Simulation summary

uncovered (110) face of molybdenum, C atom (bonded to H and 2 C, and to Mo of the surface; C-C 1.49 Å, C-surface Mo 2.09 Å; one of 2 alike) of intact adsorbed Mo(C6H6)2, coverage 0.89 per nm² / RPBE ΔSCF on r2SCAN+rVV10 geometries (remark: not checked against measurements; partly dissociated, with a bond stretched by over 18%) / core-level C 1s binding-energy shift (relative to C bonded to H, 2 C and Mo in gaseous Mo(C6H6)2, after adding the adsorbate-free surface's work function): -1.60 eV
In2O3 in the amorphous state, In atom (bonded to 5 O; to 6 O without the defect; 2.45 Å from the defect) at an O vacancy holding two H (charge 0; as two H on metals; the missing O was bonded to 4 In; nearest metals In at 2.0 Å, In at 2.2 Å, In at 2.3 Å, In at 2.4 Å and In at 3.3 Å) / r2SCAN (remark: not checked against measurements; a learned potential made the glass; with the core hole its sign may differ) / initial-state In 1s binding-energy shift (relative to its element's mean in the defect-free film): -0.36 eV / initial-state In 1s binding-energy shift (relative to the same atom without the defect): 0.35 eV
insertion RhCl3(g) + GeH2(g) → Rh(GeH2Cl)Cl2(g) / ωB97M-V//ωB97X-D3(BJ) (remark: this method missed its lab check on activation energies; a ground state's spin is unsure) / transition-state enthalpy at 298 K (relative to the separated reactants, singlet path, step 2 of 2): -314.7 kJ/mol
monoclinic Ga2O3, Re_Ga, on the Ga site with 6 O neighbours at a mean 2.00 Å, net spin 0 μB at charge +4 and 1 μB at charge +3, in a metastable form at charge +4 / HSE06 (remark: such energies were too low in their lab check) / vertical emission energy if radiative (electron capture at charge +4): 2.62 eV
Au [Fm-3m], Ti impurity / optB86b-vdW on r2SCAN geometries (remark: the same calculation in r2SCAN missed its lab check on differences between solutes; a moment differs between the k-meshes; this route is in doubt) / equilibrium activation energy of diffusion by vacancies, from its most stable site: 1.81 eV
amorphous Ga-Zn mixed oxide with a molar Ga-to-Zn ratio of 1:1, O atom (bonded to 2 Ga and 1 Zn; 3.20 Å from the defect) at an O vacancy holding one H (charge -1; as H on metal; the missing O was bonded to 2 Ga and 1 Zn; nearest metals Ga at 1.7 Å, Ga at 2.0 Å, Zn at 2.2 Å, Ga at 3.6 Å and Ga at 3.6 Å) / LAK on r2SCAN geometries (remark: such values missed their lab check; a learned potential made the glass; metals trap two of the electrons) / quadrupole coupling C_Q of ¹⁷O: 5.58 MHz
Au substituted at the W position in non-crystalline WSi2, mean over sites / r2SCAN (remark: not checked against measurements; a learned potential made the glass; some hops differ from the host atom's; sites were chosen for an easy hop of the host's atom) / binding energy to a neighbouring W vacancy (positive if they attract): 0.66 eV / activation energy of the vacancy hop relative to W's own (barrier difference less binding): -1.81 eV
hexagonal La2O3 [P-3m1], Y_La–V_La complex, charge -3, atom: Y with 5 O at 2.19 to 2.50 Å, part of the defect / r2SCAN ΔSCF (remark: such values missed their lab check, which had only other elements) / core-level Y 3d binding-energy shift (relative to Y on La's site at charge 0): -0.53 eV / initial-state part of the Y 3d shift (relative to Y on La's site at charge 0): -0.53 eV / final-state (screening) part of the Y 3d shift (relative to Y on La's site at charge 0): 0.00 eV
H diffusion along the (11-24)[1-100] symmetric tilt grain boundary in hcp Ru / PBEsol (remark: the same calculation in r2SCAN missed its lab check) / energy of the substitutional H above the most stable state of H there: 1.45 eV / energy of the interstitial H above the most stable state of H there: 0.00 eV
cubic Y2O3 [Ia-3], Ca_Y–Hf_Y complex, charge 0, on the Y site with 6 O at 2.25 to 2.33 Å and the Y site with 6 O at 2.28 Å, atom: O with 1 Hf at 2.05 Å, 2 Y at 2.28 to 2.37 Å and 1 Ca at 2.46 Å, 2.1 Å from the defect / PBEsol ΔSCF on r2SCAN geometries (remark: such values missed their lab check) / core-level O 1s binding-energy shift (relative to the perfect crystal): 0.14 eV
reaction HfCp2Cl2(g) + 0.541 Si3H8(g) → HfSi(s) + 1.607 CpH(g) + 0.623 SiCl2(g) + 0.9836 C2H4(g) + 0.7541 HCl(g) / r2SCAN+rVV10//rev-vdW-DF2 (remark: this method missed its lab check, putting depositions too far uphill) / electronic reaction energy: 3.63 eV / reaction free energy with each gas at 1 bar (200 °C): 1.98 eV / reaction free energy with each gas at 1 bar (300 °C): 1.62 eV / reaction free energy with each gas at 1 bar (400 °C): 1.28 eV
diamond-cubic Ge [Fd-3m], Sb_Ge–V_Ge complex, at the measured lattice, charge 0, spin 1/2, about Cs symmetry, nucleus: Ge with 4 Ge at 2.45 to 2.49 Å, 5.98 Å from the atom with the most spin, mean of 2 alike / PBEsol on HSE06 geometries (remark: another electronic state than HSE06's; the isotropic part lacks core polarization) / isotropic ⁷³Ge hyperfine coupling a: -1.66 MHz / axial ⁷³Ge hyperfine coupling b (A∥ = a + 2b): 0.12 MHz
β-Si3N4(10-10) with a mixed termination of 4.5 NH2 nm⁻² and 4.5 NH nm⁻², etch step (*N)Si(OH)3 + H2O(g) → *NH + Si(OH)4(g) (H2O breaking the last Si-N back bond; once the site has reacted with 2 H2O; the site also has a dative bond to *NH2), 1.32 nm² cell / rev-vdW-DF2//r2SCAN+rVV10 (remark: r2SCAN+rVV10 missed its lab check on barriers; a barrierless path may exist; a higher saddle may lie on the way; a lower path may exist) / activation barrier (from the adsorbed state): 1.15 eV / transition-state energy (relative to the separated reactants): 0.44 eV / reverse barrier (from the adsorbed products): 1.98 eV / overall barrier (largest rise from any state to a later one, desorption included): 1.36 eV
baddeleyite (ZrO2), Zn_Zr, net spin 0 μB at charge 0 and 1 μB at charge -1 / DD-r2SCAN (remark: one charge is never the lowest (negative U)) / mass-weighted displacement ΔQ between the charge states (0/-1): 4.31 amu^½ Å / largest displacement of an atom between the charge states (0/-1): 0.76 Å
RhCp(CO)2 adsorbed on Rh(211) precovered with 7.3 CO per nm², 1.78 nm² cell / RPBE//rev-vdW-DF2 (remark: the same calculation in rev-vdW-DF2 missed its lab check on clean surfaces) / adsorption energy (negative if bound): -0.18 eV
Ru(acac)2(CO)2 adsorbed on Al-terminated RuAl(100) precovered with 2.5 CH3 per nm², 1.61 nm² cell, acac: acetylacetonate / r2SCAN+rVV10//rev-vdW-DF2 (remark: the same calculation in rev-vdW-DF2 missed its lab check on clean surfaces) / adsorption energy (negative if bound): -4.35 eV / change in adsorption energy from the clean surface (positive if weaker): 0.10 eV